r²SCAN+rVV10 predicts that Rb3NdTm2Te6 in C2/m has a V/N of 36.8 Å^3/atom.